Simulation summary

transition-state theory on optB88-vdW//r2SCAN+rVV10 predicts that trimethylaluminium adsorbed on a full inhibitor layer of bis(dimethylamino)dimethylsilane (bound by SiMe2(NMe2)2 → SiC6H17N2* + ½ H2; 1.9 per nm²), less one molecule per cell, on clean (0001) facet of Ru (slab cell with a surface area of 1.57 nm²) (remark: not checked against measurements; with estimated vibrations) has an Arrhenius E_des for intact molecular desorption at 250 °C of 1.64 eV, a log10[k_des,mol (s⁻¹)] at 150 °C of -1.0, a log10[k_des,mol (s⁻¹)] at 250 °C of 2.7 and a log10[k_des,mol (s⁻¹)] at 350 °C of 5.2.